Computed values

Ti6O (P-31m), +3.6% uniaxial strain along [0001] / r2SCAN / wavenumber of the lowest-lying optical phonon at the Brillouin zone centre (negative if imaginary) 145.2 1/cm
LaHfSbO6 (P312) / SevenNet-0+D3(BJ) (machine-learned potential) / wavenumber of the lowest-lying optical phonon at the Brillouin zone centre (negative if imaginary) 98.31 1/cm
Ca2Rh3Cd (R-3m) / PET-OMat-S (machine-learned potential) / wavenumber of the lowest-lying optical phonon at the Brillouin zone centre (negative if imaginary) 63.88 1/cm
AgSbSn (I4mm) / PBEsol / wavenumber of the lowest-lying optical phonon at the Brillouin zone centre (negative if imaginary) 19.21 1/cm